Calculated properties

[r2SCAN+U with independent particles and r2SCAN+U's gap] SrLaMoTcO₆ in Pc: spread of the onset of absorption between polarisations = 0.05 eV, electronic permittivity by independent particles = 6.32, absorption coefficient at 589 nm = 14.55 per μm, limiting solar efficiency of a film 30 nm thick = 11.3 %
[r2SCAN meta-GGA] Ca₂Cu₉Au in Pmmm: formation energy = -0.18 eV per atom
[r2SCAN meta-GGA] Sr₄Ta₃VO₁₂ in Im3̄m: width of the clear window above the lowest plasmon = 0.22 eV, width of the hyperbolic range of photon energy = 0.00 eV, chroma C* = 44, lightness L* = 41, redness a* = 31, yellowness b* = 32
[r2SCAN meta-GGA] Sc₂SiS in I4₁/amd, (001)-oriented surface: surface energy = 0.83 J/m²
[HSE06+D3] GaTeCl in Pnnm: theoretical least direct gap = 3.17 eV, density = 4.64 g/cm³, energy above competing phases = -44 meV/atom [experiment: GaTeCl (phase not stated): density = 4.17 g/cm³]
[r2SCAN+D4] AlZrTe₃ in R3m: density = 5.48 g/cm³, energy above competing phases = 82 meV/atom, states at Fermi level = 0.51 per eV per atom
[r2SCAN+U] MgFeAlO₄ in Imma: net magnetic moment = 0.00 μB per atom [experiment: MgFeAlO4 (spinel, Fd-3m): saturation moment per atom = 0.043 μB]
[HSEsol] AgAuI₂ in C2/c: volume = 32.6 Å³ per atom
[r2SCAN meta-GGA] Au₃Ge₂Si₃P₆ in I4̄3m: bulk modulus = 92 GPa
[r2SCAN meta-GGA] TiGeO₄ in Pmmm: net magnetic moment = 0.00 μB per atom
[r2SCAN+rVV10] CsSc(SeO3)2 in Pnma: formation energy = -1.94 eV per atom
[DFT (PBEsol)] MnAg3 in P4/mmm: phonon-limited resistivity at 300 K along the best direction = 9.49 μΩ cm, size of the mean spin polarisation of a current that phonons alone scatter = 0.00 %, largest spin polarisation along any direction of a current that phonons alone scatter = 0.00 %
[r2SCAN meta-GGA] WSb₆O₁₂ in R3̄: net magnetic moment = 0.00 μB per atom
[HSE06 hybrid DFT] SnTe in P213: theoretical least direct gap = 1.36 eV, theoretical band gap with spin-orbit coupling = 1.20 eV [experiment: SnTe (NaCl type, Fm-3m): band gap = 0.18 eV (at L); SnTe (phase not stated): band gap = 0.3 eV (4 K, approximate)]
[r2SCAN meta-GGA] Y₃Cu₂O₆ in I4/mmm: volume = 12.2 Å³ per atom
[r2SCAN+U] NiWB2O7 in P1: shear modulus = 128 GPa, Young's modulus = 321 GPa